Calculated properties

[GGA-PBE] HoCo2Si2 [I4/mmm] (remark: 4f moments left out): magnetic moment per atom = 0.00 μB per atom
[r²SCAN+rVV10] In2Nb3Tc3Te6 [P-6]: magnetic moment per atom = 0.00 μB per atom
[LDA] FeZrAs [P-62m]: magnetic moment per atom = 0.00 μB per atom
[r²SCAN] ZnCsBrCl3 [P1]: magnetic moment per atom = 0.00 μB per atom
[r²SCAN] RuMn2Ge [P4/mmm]: magnetic moment per atom = 0.00 μB per atom
[r²SCAN+rVV10] VGaF6 [R-3] (remark: the magnetic order is undecided): magnetic moment per atom = 0.25 μB per atom
[r²SCAN] PtK2Te [Cmcm]: magnetic moment per atom = 0.00 μB per atom
[r²SCAN+rVV10] Bi2Se3 [Immm]: magnetic moment per atom = 0.00 μB per atom
[r²SCAN+U] CrAl2F9 [P-3m1]: magnetic moment per atom = 0.00 μB per atom
[r²SCAN] Cr3LiO8 [C2/m]: magnetic moment per atom = 0.00 μB per atom
[r²SCAN] VSr2O3Cl [P4/nmm] (remark: the magnetic order is undecided): magnetic moment per atom = 0.00 μB per atom
[r²SCAN+rVV10] BiBaO2Br [P4/mmm]: magnetic moment per atom = 0.00 μB per atom